At the HSEsol level, a Sb5Se8(001) slab in F-43m, No. 216 (5.8 Å film) shows a calculated band-gap energy of 0.0 eV.
According to HSE, HfTaAu in P4/nmm, No. 129 has a calculated band-gap energy of 0.0 eV.
According to HSE, the (001) surface of Sc3Se2S in Immm (22.8 Å film) has a calculated band-gap energy of 0.0 eV.
At the GGA-PBEsol level, Ag3ICl2Br6 in C2/m, No. 12 shows a calculated band-gap energy of 0.2 eV.
At the revPBE0 level, Zn3Cd3S2SeTe3 in Cm, No. 8 shows a calculated band-gap energy of 2.3 eV.
According to GGA-PBEsol, Ru5Ni2 in R-3m, No. 166 has a calculated band-gap energy of 0.0 eV.
According to vdW-DF3-opt2, GaAl4N5 in I4/m, No. 87 has a calculated band-gap energy of 3.4 eV.
At the HSE level, Pb2SeBr2 in R-3m, No. 166 shows a calculated band-gap energy of 2.0 eV.
According to r²SCAN, AcLaTl2Se4 in P2/m, No. 10 has a calculated band-gap energy of 2.1 eV.
At the TPSS level, Cs2NbCl4Br2 in I4/mmm, No. 139 shows a calculated band-gap energy of 0.0 eV.
According to HSEsol, a (110) slab of Mg2AuAg (about 9 Å thick, with Cu for the outermost Ag) has a calculated band-gap energy of 0.0 eV.
Measurements on bulk BP (F-43m) find a band gap of 2.0 eV (298 K). At the HSE06@PBE level, a wurtzite BP(10-10) slab (16.5 Å film) shows a calculated band-gap energy of 1.2 eV.